Ti4MoV3C4 (#160) by AM05 => DOS near EF (about ±0.4 eV) 0.869 states/eV per atom
RbNaGe2H6 (#6) by GGA-PBEsol => formation energy per atom -0.09 eV per atom
Sr2Ni2Ru2SiGe3 (#5) by PET-OMat-S (machine-learned potential) => bulk modulus 76 GPa
Si5C3Ge2 (#119), under biaxial strain of +0.8% in the (001) plane by r2SCAN-L => DOS near EF (about ±0.2 eV) 0.137 states/eV per atom, mean in-plane stress σ∥ (positive = tensile) 1.644 GPa
SrCr2C2 (I4/mmm), -0.5% biaxial strain in the (001) plane by HSE => DOS near EF (about ±0.2 eV) 0.228 states/eV per atom, spin polarization P close to the Fermi level 0.27 %, highest spin moment of any atom 2.268 μ_B, energy relative to the unstrained structure 0.668 meV atom⁻¹, mean in-plane stress σ∥ (positive = tensile) -1.460 GPa
RbBa2SbO (#123), cell parameters taken from KBa2SbO by HSE => theoretical minimum vertical band gap 0.786 eV
FeAuF6 (#148) by GGA-PBEsol => highest spin moment of any atom 3.478 μ_B
MgZn3O4 (#115) by SevenNet-l3i5 (machine-learned potential) => formation energy per atom -1.73 eV per atom